Calculated properties

[r2SCAN+rVV10] monoclinic K2CaCeTe4 (P2/m, No. 10): computed E_g = 0.6 eV
[HSE06] K2SrUCl8 (P2/m): computed E_g = 3.2 eV
[HSE06] UPuO4 (R-3m): computed E_g = 1.0 eV
[r2SCAN] tetragonal BaZnIn2Al (I-4m2, No. 119): computed E_g = 0.0 eV